First-principles data

- Hf2V2TiN5 [Immm]: PBEsol electronic density of states near the Fermi level (within about 0.4 eV) 0.591 states/eV per atom
- In2Ga2BAlAs6 [Cm]: r2SCAN (remark: doubtful: it includes the strain energy of another functional's geometry) formation energy from the elements -0.30 eV atom⁻¹
- Ni2AuAg [C2/m], (010) surface, 4.2 Å film: EAM (force field) E_surf 1.39 J/m2
- Hf2ZrTiN4Br4 [#42]: PBE+D3(BJ) average volume per atom 20.4 Å³ per atom
- stranskiite (CuZn2As2O8), (001)-oriented surface, d_slab = 18.8 Å: r2SCAN calculated band gap 1.58 eV
- monoclinic MoTe2, two-dimensional structure, 2L: LDA electronic density of states near the Fermi level (within about 0.2 eV) 0.325 states/eV per atom
- trirutile-type Li2TiF6, Bi_Ti center, on 1 of 4 sublattice sites: HSE06 calculated width of the largest electronic gap close to EF 2.372 eV, calculated HOMO-LUMO energy gap ΔEHL 1.256 eV, total spin magnetic moment of the cell 1 Bohr magnetons, largest local spin magnetic moment μ_spin 0.150 Bohr magnetons
- BaCu2As2(100) surface [#139], d_slab = 8.4 Å: PBEsol (remark: doubtful) electronic density of states near the Fermi level (within about 0.2 eV) 0.468 states/eV per atom
- w-BN(11-20) surface [#186], d_slab = 12.7 Å: PBE CBM depth below vacuum 2.67 eV; vs experimental value: BN (cubic, F-43m): electron affinity -0.3 eV
- Al2AsPO8 [#16], neutral V_O center (next to 1 Al and 1 As), 24-atom cell, chemical potentials of the pure elements: PBE+D3(BJ) E_f 0.20 eV
- CdZnTe2 [P-4m2], neutral Zn-on-Te antisite, 32-atom cell, from the pure elements: MACE-MPA-0 (machine-learned potential) E_f 2.48 eV
- HfTaSi [#69]: PBE average volume per atom 17.3 Å³ per atom
- HfO2(010) surface [#18], d_slab = 7.7 Å: HSEsol calculated direct gap Eg,dir 3.216 eV; vs experimental value: bulk HfO2 (phase not stated): smallest direct gap 5.9 eV
- YScTa2O8 [#1]: PBEsol volumetric mass density 7.628 g/cm^3, average nearest-neighbour interatomic distance 2.022 Å, unit-cell edge length a 5.065 Å, length of lattice vector b 5.121 Å, c 5.291 Å, avg. distance from Y to its 7 NNs 2.265 Å
- HfVTe4 [#10], Nb_V center, on 1 of 4 sublattice sites: vdW-DF-cx (remark: doubtful: it includes the strain energy of another functional's geometry) substitution energy -0.34 eV
- cubic inverse perovskite Ca3GeO: PBEsol+D3 bulk modulus K 68 GPa